Q: What does r2SCAN meta-GGA give for H migration by the interstitial mechanism in Ta in P42/mnm (at the highest saddle for diffusion in three dimensions, H next to 3 Ta)?
A: The d_min(H-Ta) is 1.80 Å, the H offset from the nearest ideal Ta position is 1.70 Å and the jump length of H is 1.56 Å.